Formula & Symmetry & Method & Remark & Mean electron effective mass [electron masses] \\
\hline
GaRhF$_6$ & #148 & r2SCAN+SOC & - & 2.66 \\
Cu6SnWS8 & F-43m & PBEsol & - & 0.13 \\
Mg2SiGeP4 & I-4 & r2SCAN & doubtful & 0.38 \\
BaCdSe2O6 & R-3 & r2SCAN & doubtful: two programs disagree under PBEsol & 2.54 \\
NaBeSb & #129 & PBEsol & - & 0.35 \\
NaGaS$_2$ & #122 & MVS & - & 0.33 \\
CdBe$_4$SSe$_4$ & #119 & r2SCAN & - & 0.46 \\
Ba$_2$TlVO$_6$ & #225 & SCAN & - & 0.31 \\